First-principles data

Q: What does DFT-r2SCAN give for DyNiGe (Pnma)?
A: The electron occupation of the 5d subshell per dysprosium atom is 2.2, the band center ε_5d − E_F of occupied Dy states is -2.65 eV, the electron occupation of the 3d subshell per nickel atom is 8.8, the band center ε_3d − E_F of occupied Ni states is -1.83 eV, the electron occupation of the 4s subshell per germanium atom is 1.4 and the band center ε_4s − E_F of occupied Ge states is -8.93 eV.

Task: estimate the DFT-r2SCAN result for CaAgZnSn2 (I-4m2).
Answer: electron occupation of the 5p subshell per tin atom 3.6 and band center ε_5p − E_F of occupied Sn states -2.89 eV

Task: estimate the DFT-r2SCAN result for Ca2Te2O7 (Cm).
Answer: electron occupation of the 5s subshell per tellurium atom 1.0, band center ε_5s − E_VBM of occupied Te states -8.56 eV, electron occupation of the 5p subshell per tellurium atom 1.6, band center ε_5p − E_VBM of occupied Te states -4.46 eV, electron occupation of the 2p subshell per oxygen atom 5.1 and band center ε_2p − E_VBM of occupied O states -2.29 eV

Q: What does DFT-r2SCAN give for La5Zn2Sn5 (C2/m)?
A: The electron occupation of the 5d subshell per lanthanum atom is 2.2, the band center ε_5d − E_F of occupied La states is -1.81 eV, the electron occupation of the 4f subshell per lanthanum atom is 0.1, the band center ε_4f − E_F of occupied La states is -1.25 eV, the electron occupation of the 3d subshell per zinc atom is 9.9 and the band center ε_3d − E_F of occupied Zn states is -7.53 eV.

Q: What does DFT-r2SCAN give for Ti2Ta3Ge3 (titanium tantalum germanide) (P6_3/mcm)?
A: The electron occupation of the 4p subshell per germanium atom is 3.1 and the band center ε_4p − E_F of occupied Ge states is -3.73 eV.

Task: estimate the DFT-r2SCAN result for Ag3Sc3HfS8 (C2/m).
Answer: electron occupation of the 4d subshell per silver atom 9.8, band center ε_4d − E_VBM of occupied Ag states -3.19 eV, electron occupation of the 3d subshell per scandium atom 1.6, electron occupation of the 5d subshell per hafnium atom 2.6, electron occupation of the 3p subshell per sulfur atom 4.8 and band center ε_3p − E_VBM of occupied S states -2.90 eV

Task: estimate the DFT-r2SCAN result for Pd3CrSe4 (palladium chromium selenide) (P-43m).
Answer: electron occupation of the 4d subshell per palladium atom 9.1, band center ε_4d − E_F of occupied Pd states -3.12 eV, electron occupation of the 3d subshell per chromium atom 5.2, band center ε_3d − E_F of occupied Cr states -2.43 eV, electron occupation of the 4p subshell per selenium atom 4.3 and band center ε_4p − E_F of occupied Se states -4.09 eV

Q: What does r2SCAN+U+rVV10 give for Mn3OCl5 (P-1)?
A: The electron occupation of the 3d subshell per manganese atom is 5.1, the band center ε_3d − E_VBM of occupied Mn states is -3.22 eV, the electron occupation of the 2p subshell per oxygen atom is 5.1, the band center ε_2p − E_VBM of occupied O states is -2.86 eV, the electron occupation of the 3p subshell per chlorine atom is 5.6 and the band center ε_3p − E_VBM of occupied Cl states is -2.87 eV.